First-principles data

PBEsol on HSE06 geometries gives a substitutional P impurity at the Si site next to a substitutional Y impurity at the Hf site in hafnon (HfSiO₄) (charge -1, spin 1/2, about C1 symmetry, nucleus: Si with 4 O at 1.62 to 1.63 Å, 5.47 Å from the atom with the most spin) (remark: this charge is never the stable one; the isotropic part lacks core polarization) a ²⁹Si isotropic hyperfine coupling constant of -2.57 MHz and an axial spin-dipolar term b of the ²⁹Si A-tensor (A∥ = a_iso + 2b) of -0.26 MHz.

r²SCAN predicts that a substitutional Cd impurity at the Ge site in argutite (GeO₂) (in its lowest form at each charge) (remark: the supercell may bias an open shell's anisotropy; not checked against measurements) has a lowest eigenvalue of the elastic dipole tensor in charge state -1, with the Fermi level at the VBM (positive for lattice expansion) of 13.8 eV, a median eigenvalue of P_ij for q = -1 and E_F = E_v (positive = lattice expansion) of 23.2 eV and a maximum principal elastic dipole, charge -1, E_F − E_VBM = 0 (positive for expansion) of 26.6 eV.